Computed values

When Cd2Cu2GeS7Zn2 (space group Imm2) is calculated with DFT (r2SCAN), the shear modulus is 28 GPa and the Young's modulus is 74 GPa.

When Ga3MnNb11O36W (space group P1) is calculated with DFT (r2SCAN), the volume is 12 Å³/atom.

We ran DFT (r2SCAN) on a (01-12) slab of B6Ba3Ca2N12Na2Sr3 (space group R-3m) (remark: may be polar) and found that its surface energy is 1.5 J/m2.

When a (10-11) slab of O6SrTa2 (space group P-31m) (against: SiC) is calculated with HSE06, as a correction to r2SCAN (remark: about 2.2 eV less on a face of like energy), the ionisation energy by HSE06 is 8.34 eV and the electron affinity by HSE06 is 2.24 eV.